{"compound": "magnesium cyanamide", "space_group": "R-3m", "method": "r²SCAN+rVV10", "lowest optical vibration at Γ [cm⁻¹]": 266, "highest vibration at Γ, with the longitudinal shift [cm⁻¹]": 2291}